{"formula": "fluorinated monoclinic HfO2(001) with 7.6 × 10¹⁴ bridging F atoms/cm²", "case": "F atom (in F5Mo; bonded to Mo, and to Hf of the surface) of reacted MoF6 (split into F5Mo (on Hf and O) and F (on Hf)), adsorbate coverage of 0.95 per nm²", "xc": "r²SCAN+rVV10", "remark": "one of several forms of this termination; the surface is metastable, as it has a lower form; other products may be lower", "bond length F-Mo [Å]": 1.98, "bond length F-Hf (to the surface) [Å]": 2.18, "height above the adsorbate-free surface's top heavy atom [Å]": 0.9}
{"formula": "Si(100)-(2×1), with one H on each dimer atom", "case": "band of the rock of CH3 bonded to C (mixed with the Hf-N stretch of N bonded to two C and Hf; rock of CH2 bonded to C and N; the lower in wavenumber of 2 such; one mode per cell) at the reacting site after the step Si-H* + Hf(NEt2)4 → Si-Hf(NEt2)3* + HNEt2, 1.2 nm² cell", "xc": "rev-vdW-DF2", "remark": "not checked against measurements; the product may have lower forms", "infrared intensity (per cell, field normal to the surface) [km/mol]": 0.0}
{"formula": "F penetration into TiSi(210) (Si/Ti termination)", "case": "axes b < c < a, the most weakly bound atom of an adsorbed layer of 5.1 F atoms/nm² (5 per cell), with the others left on the surface, from its most stable site on the surface to that up to 2.15 Å deep", "xc": "rev-vdW-DF2 + harmonic transition-state theory", "remark": "not checked against measurements", "log10 of the rate constant in s⁻¹ (200 °C)": -9.9, "log10 of the rate constant in s⁻¹ (300 °C)": -6.0, "log10 of the rate constant in s⁻¹ (400 °C)": -3.3}
{"formula": "α-cristobalite SiO2(101) surface with 4.9 NH2 groups per nm²", "case": "etch step (*O)3Si(NH2) + HF(g) + H2O(g) → (*O)2SiF(NH2) + *OH + H2O(g) (HF breaking the Si-O back bond, with H2O as the proton's relay), 1.63 nm² supercell", "xc": "HSE06-D3(BJ)//r²SCAN+rVV10", "remark": "r2SCAN+rVV10 missed its lab check on barriers; a lower path may exist; the surface is metastable, as it has a lower form", "activation barrier (from the adsorbed state) [eV]": 1.61, "transition-state energy (relative to the separated reactants) [eV]": 0.33, "reverse barrier (from the adsorbed products) [eV]": 0.43}